At the hybrid DFT (HSE06) level, Cu3Pt (space group Pmm2) (remark: doubtful) shows a Fermi-surface average of vF of 10.15 10⁵ m/s.

At the DFT-PBEsol level, Hf2Au4Cd3 (space group P-3m1) shows an average volume per atom of 18.6 A^3/atom.

According to hybrid DFT (HSE06), Sc3CoGa3Ge2 (space group P-62m) (+1.5% uniaxial strain along [1-100]) has a DOS within ~0.2 eV of EF of 0.210 states/eV per atom, a strain-induced change in total energy of 1.894 meV atom⁻¹ and a longitudinal stress in uniaxial tension (+) or compression (−) of 2.406 GPa.

According to HSE06+D3(BJ), CFI3 (space group Pnma) (at 1.5 GPa) has a calculated bandgap of 2.68 eV.

According to MACE-MPA-0 (machine-learned potential), AsBOTa (space group P4/nmm) (remark: doubtful: it relaxed to a cell whose proportions differ from the given one's by over 8%) has an average volume per atom of 13.3 A^3/atom.

According to OFR2, AuCoSn (space group I4/mmm) has a DOS within ~0.2 eV of EF of 0.775 states/eV per atom.

According to rev-vdW-DF2, ReSTe (space group P-6m2) has a DOS within ~0.2 eV of EF of 0.861 states/eV per atom.

According to DFT (LDA), a two-dimensional (2D) nanosheet of PtS6Sn2 has an IP of 6.51 eV.

At the DFT-PBEsol level, Co6TaSi4 (space group P-6m2) shows a formation energy from the elements of -0.58 eV per atom.

According to HSEsol, Re3Si (space group Fm-3m) (on the lattice of Ti3Si) has an incompressibility of 233 GPa.

At the MACE-MPA-0 (machine-learned potential) level, BaFeO6Rh (space group P312) (at 1.5 GPa) shows an average volume per atom of 15.0 A^3/atom.

At the SevenNet-l3i5 (machine-learned potential) level, Ba2Cu2BiSbF2 (space group P4mm) shows a formation energy from the elements of -1.65 eV per atom.